Calculated properties

formula, symmetry, method, result, measured
potassium titanium niobium oxide (K3Ti2NbO8), "P-3m1, no. 164", r²SCAN, nearest neighbours (Ti–O) 1.69 Å; nearest neighbours (Nb–O) 1.99 Å; nearest neighbours (K–O) 2.52 Å, -
Ni3Pt4Zn2, C2/m, r²SCAN, mean Bader charge (Ni) 0.30 e; mean Bader charge (Pt) -0.55 e; mean Bader charge (Zn) 0.64 e, -
K4Na2BiAs, P-6m2, r2SCAN+rVV10, electron effective mass 0.13 m_e, -
gordonite (MgAl2(PO4)2(OH)2·8H2O), -, r²SCAN, shear modulus 37.5 GPa; Young's modulus 93.9 GPa; Poisson ratio 0.25; density 2.25 g/cm³; hydrostatic bulk modulus 61.3 GPa; universal anisotropy index 0.62, density 2.23 g/cm³ (gordonite)